Formula & Symmetry & Theory & Remark & Formation energy per atom [eV per atom] & observed \\
\hline
In3Ag5O4 & Pm & SevenNet-0 (machine-learned potential) & - & -0.45 & - \\
Mn5NiO8 & R-3m & DFT-PBE & not the ground state; doubtful: the run may have ended in a false, metastable or unconverged electronic or spin state & -1.44 & - \\
Mo2SSe2Te & P3m1 & DFT (LDA) & - & -0.66 & - \\
WMoCSi & Pmm2 & MS2 & doubtful: it includes the strain energy of another functional's geometry & 0.16 & - \\
Sr2NI (strontium nitride iodide) & R-3m & PET-MAD-S 1.6 (machine-learned potential) & - & -1.40 & - \\
InGa3O6 & Pc & DFT-PBEsol & - & -1.83 & - \\
Pt3Zn3SnSb & Pmm2 & DFT-PBE & - & -0.23 & - \\
Sc2GeTe4 & R3m & DFT (LDA) & - & -0.91 & - \\
PbVGe2 & R3m & DFT-PBE & not the ground state & 0.33 & - \\
WTiAl10 & P312 & DFT (r2SCAN) & doubtful: it includes the strain energy of another functional's geometry & -0.19 & - \\
BaSnHf2O6 & P4/mmm & DFT-PBE & - & -2.92 & - \\
Hf3NbO8 & P2/m & MACE-MPA-0 (machine-learned potential) & - & -3.42 & - \\
Sc2AlP3 & Immm & DFT-PBE & - & -1.04 & - \\
SnRuSe4 & Cmmm & MACE-MPA-0 (machine-learned potential) & - & -0.09 & - \\
Sr2ScNbO6 & P4/mmm & DFT-PBEsol & - & -3.19 & - \\
β-PtO2 & Pnnm & DFT (LDA) & doubtful: it includes the strain energy of another functional's geometry & -0.85 & PtO2 (phase not stated): formation enthalpy -133.3 kJ/mol \\